Computed values

## dissociative electron capture by gaseous MoClBr4 to give MoBr4⁻ and atomic chlorine
r²SCAN-D4//ωB97X-D3(BJ) results
remark: not checked against measurements
minimum energy thermochemically required for the reaction at 0 K: -0.62 eV

## gas-phase F⁺ formation via e⁻ + RuF → Ru + F⁺ + 2e⁻
B2GP-PLYP-D3(BJ)//ωB97X-D3(BJ) results
remark: not checked against measurements; includes a large, rough spin-orbit shift; an atom's spin-orbit lowering may be too small
minimum energy thermochemically required for the reaction at 0 K: 21.63 eV